Computed values

orthorhombic MnGaSe3 (Cmc21, No. 36) / r2SCAN+rVV10 / states at the Fermi level 0.25 per eV per atom
TlCd2NpO6 (R3) / r2SCAN + SOC / valence spin splitting 57 meV / valence spin splitting coefficient α 0.32 eV Å / conduction spin splitting 21 meV